Simulation summary

MVS predicts that In2B2Al3As7 in R3m, rhombohedral ((0001) plane strained biaxially by -3%) has a strong-absorption onset (α = 10 μm⁻¹) of 2.819 eV, a reflectivity R(λ = 589 nm) of 28.24 %, an index of refraction at 589 nm of 3.259, an Im(ñ) at 589 nm of 0.171, an index of refraction at 193 nm of 1.815 and an Im(ñ) at 193 nm of 2.896.